First-principles data

Q: What does r2SCAN give for Sb_P in HgK2P2Rb2 (R-3m, no. 166) (1-in-8 replacement)?
A: The unit-cell edge length a is 5.784 Å, the c lattice constant is 28.40 Å, the mean dopant–nearest-neighbour distance is 2.654 Å and the relative variation of the volume per atom is 2.962 %.

Q: What does HSE06 give for Cl_F (next to 6 K) in F3FrK2 (P-3m1, no. 164) (16.7% Cl-doped)?
A: The unit-cell edge length a is 4.098 Å, the c lattice constant is 10.16 Å, the average nearest-neighbor distance at the 6-coordinate dopant site is 3.082 Å and the relative variation of the volume per atom is 8.684 %.

Task: estimate the PBEsol result for BaSbH (P1).
Answer: unit-cell edge length a 5.367 Å, cell length b 5.459 Å, c lattice constant 6.473 Å, mass density 5.229 g/cm³, average nearest-neighbor distance 2.139 Å and mean bond length at the Ba site for 2-fold coordination 2.813 Å

Task: estimate the r2SCAN result for CdZnSeTe (P1).
Answer: unit-cell edge length a 4.310 Å, cell length b 8.296 Å and c lattice constant 13.50 Å

Task: estimate the r2SCAN result for Ni3Si4 (R-3m, no. 166).
Answer: unit-cell edge length a 3.616 Å, c lattice constant 23.68 Å, mass density 5.359 g/cm³, average nearest-neighbor distance 2.314 Å and minimum interatomic distance 2.264 Å

Task: estimate the r2SCAN result for IrNiSi (P4/nmm, no. 129).
Answer: unit-cell edge length a 3.511 Å, c lattice constant 5.980 Å, mass density 12.57 g/cm³, average nearest-neighbor distance 2.330 Å and minimum interatomic distance 2.321 Å

Q: What does r2SCAN give for Br4F2NbRb2 (C2/m, no. 12)?
A: The unit-cell edge length a is 9.548 Å, the cell length b is 10.58 Å, the c lattice constant is 7.017 Å, the mass density is 3.829 g/cm³, the average nearest-neighbor distance is 2.493 Å and the lattice angle β of the conventional cell is 130.5 degrees.

Q: What does r2SCAN give for B4ReU (Cmmm, no. 65)?
A: The unit-cell edge length a is 7.281 Å, the cell length b is 9.321 Å and the c lattice constant is 3.598 Å.